First-principles data

tetradymite-type Bi2Se2Te
functional: G₀W₀@r2SCAN (with r2SCAN's spin-orbit coupling added)
minimum vertical band gap from one-shot GW with spin-orbit coupling: 0.23 eV
computed G0W0+SOC direct–fundamental gap difference: 0.00 eV

Zn4TeSe3 (space group R3m)
functional: G₀W₀@r2SCAN (with r2SCAN's spin-orbit coupling added)
minimum vertical band gap from one-shot GW with spin-orbit coupling: 1.54 eV
computed G0W0+SOC direct–fundamental gap difference: 0.00 eV

B3 AlP
functional: G₀W₀@r2SCAN
minimum vertical band gap from one-shot GW with spin-orbit coupling: 4.48 eV
computed G0W0+SOC direct–fundamental gap difference: 1.83 eV

Ga2Te5 (space group I4/m, no. 87)
functional: G₀W₀@r2SCAN (with r2SCAN's spin-orbit coupling added)
minimum vertical band gap from one-shot GW with spin-orbit coupling: 1.60 eV
computed G0W0+SOC direct–fundamental gap difference: 0.03 eV